Simulation summary

Within HSE06, the neutral $\mathrm{Va_{O}}$ defect (next to 3 Mg and 3 Ni) in magnesium nickel oxide Mg$_2$NiO$_3$ [P-3m1] (supercell size: 54 atoms) (remark: doubtful) is found to have a calculated widest gap in the density of states around E$_F$ of 1.619 eV.
A 2D sheet of Bi2 S4 Sb4 Te5 [Cm] (1-layer slab) was studied in r²SCAN+rVV10, where its conduction band minimum below the vacuum level equals 4.59 eV.
The (10-10) surface plane of indium tin bromide InSnBr$_3$ [R-3] (8.9 Å thin film) was studied in r²SCAN, where its VBM depth below vacuum equals 5.65 eV.
Within r²SCAN, the (100) surface plane of KCO$_2$H [Cmcm] (11.7 Å thin film) is found to have a VBM depth below vacuum of 7.12 eV.
The (311) surface plane of bcc chromium (4.7 Å thin film) was studied in r²SCAN (remark: doubtful), where its net magnetization equals 0.45 μB/atom.
Within HSE06, a (001)-cut slab of magnesium arsenide MgAs$_2$ (ca. 8 Å thick, outermost arsenic exchanged for antimony) is found to have a calculated energy band gap of 1.50 eV.
Within BLYP, a (110)-cut slab of tin (ca. 8 Å thick, outermost tin exchanged for bismuth) is found to have a mean density of states in a window of roughly ±0.2 eV centred on E$_F$ of 0.481 states/eV per atom.
A sheet of ZrBrCl was studied in r²SCAN, where its VBM depth below vacuum equals 4.65 eV.
The (11-20) surface of NaAcTe2 [R-3m] (4.7 Å film) was studied in GGA-PBEsol, where its conduction band minimum below the vacuum level equals 2.64 eV.
Within GGA-PBEsol, the neutral $\mathrm{Va_{Y}}$ defect (next to 12 Ni, 1 Pt and 3 Y) in intermetallic Y$_3$PtNi$_8$ [Cm] (36-atom supercell, referenced to the pure elements) (remark: doubtful: it relaxed to a cell whose proportions differ from the given one's by over 8%) is found to have a formation enthalpy of 2.90 eV.
Within GGA-PBEsol, the (111) surface plane of magnesium indium nitride Mg$_6$In$_2$N [Fm-3m] (10.2 Å thin film) is found to have a WF of 3.80 eV.
The $\mathrm{As_{Te}}$ defect (site 4 of 4) in a sheet of Se2 Te2 Ti1 Zr1 (substitution level 1/12) was studied in HSE06 (remark: doubtful: it includes the strain energy of another functional's geometry), where its ΔE$_{sub}$ equals 0.96 eV.
The (100) surface plane of intermetallic ThZn$_4$ [I4/mmm] (6.3 Å thin film) was studied in GGA-PBEsol, where its γ$_{surf}$ equals 1.51 J/m².
Within N12, the (010) surface of GdF3 [Pnma] (10.4 Å film) is found to have a largest on-site spin moment of 6.787 μ_B.
Within PBEsol+DMFT, the titanium manganese telluride Ti$_2$MnTe$_6$ [C2/m] is found to have a largest long-lived d-shell local moment in the paramagnetic state of 3.342 μ_B and a largest unscreened (instantaneous) d-shell local moment of 3.533 μ_B.
The $\mathrm{Cl_{Se}}$ defect in Pb8 S1 Se3 Te4 [R-3m] (substitution level 1/6) was studied in HSE06, where its calculated widest gap in the density of states around E$_F$ equals 0.787 eV and its calculated E$_{gap}$ (HOMO-LUMO) equals 0.000 eV.
Within HSE06+D3(BJ), a sheet of ThNAt [P4/nmm] (2 layers) is found to have a calculated energy band gap of 3.63 eV.
Within GGA-PBEsol, Ni3Sn2Sb [Cmcm] is found to have a ΔE$_f$ of -0.33 eV per atom.
A 2D sheet of PdLi2I6 [P-31m] (number of layers: 1) was studied in SCAN, where its VBM depth below vacuum equals 6.38 eV.
The neutral $\mathrm{Va_{N}}$ defect (next to 5 Ti and 1 V) in C1 N2 Ti2 V1 [I4mm] (supercell size: 30 atoms) was studied in GGA-PBEsol, where its mean density of states in a window of roughly ±0.4 eV centred on E$_F$ equals 0.461 states/eV per atom.
The $\mathrm{Cr_{Co}}$ defect in As3 Co3 Ni1 S5 [R3] (substitution level 1/6) was studied in r²SCAN+rVV10, where its mean density of states in a window of roughly ±0.4 eV centred on E$_F$ equals 0.408 states/eV per atom.
The (0001) surface plane of intermetallic Pt$_2$AuAg$_3$ [P-3m1] (7.1 Å thin film) was studied in r²SCAN+D3(BJ), where its γ$_{surf}$ equals 1.47 J/m².
A 2D sheet of Al2 Mg2 Se3 Te2 [P-3m1] (2-layer slab) was studied in HSE06+D3, where its VBM depth below vacuum equals 5.63 eV.
Within r²SCAN, Sb substituting for Te in SrAgTeF [P4/nmm] (1 in 8) is found to have a lattice parameter a of 4.320 angstrom, a c lattice constant of 9.755 angstrom, an average distance from the dopant site to its 4 nearest neighbors of 2.798 angstrom and a lattice volume change on a per-atom basis of 0.090 %.
Within MS1, the $\mathrm{Cl_{Se}}$ defect (site 1 of 4) in S2 Se2 Ta1 W1 [Pm] (substitution level 1/8) (remark: doubtful: it includes the strain energy of another functional's geometry) is found to have a ΔE$_{sub}$ of 0.82 eV.
the barium lead calcium telluride Ba$_3$PbCa$_4$Te$_8$ [I4/mmm] was studied in PET-OMat-S (machine-learned potential), where its mean atomic volume equals 38.0 Å^3/atom.
the yttrium lutetium copper oxide YLuCu$_4$O$_8$ [I-4] was studied in GGA-PBEsol, where its mean density of states in a window of roughly ±0.4 eV centred on E$_F$ equals 0.399 states/eV per atom, its DOS spin polarization near E$_F$ equals 25.70 %, its largest on-site spin moment equals 0.228 μ_B and its mixing energy relative to LuCu$_2$O$_4$ and YCu$_2$O$_4$ in the I41/a structure equals 0.196 meV per atom.
pyrochlore lutetium pyrogermanate was studied in HSE03, where its calculated energy band gap equals 4.95 eV.
Within PET-OMat-S (machine-learned potential), intermetallic V$_8$Sn [I4/mmm] is found to have a mean atomic volume of 14.4 Å^3/atom.
tristrontium dibismuthide [R-3c] was studied in r²SCAN+SOC, where its calculated energy band gap equals 0.66 eV.
Within rSCAN, the barium lead oxide BaPb$_3$O$_4$ [Pm] (remark: doubtful: it includes the strain energy of another functional's geometry) is found to have a ΔE$_f$ of -1.65 eV per atom.
A (001)-cut slab of magnesium yttrium selenide MgY$_2$Se$_3$ (thickness t ≈ 9 Å (ordered-cell indices), Dy substitution at the outermost Y sites) was studied in r²SCAN, where its net magnetization equals 1.53 μB/atom.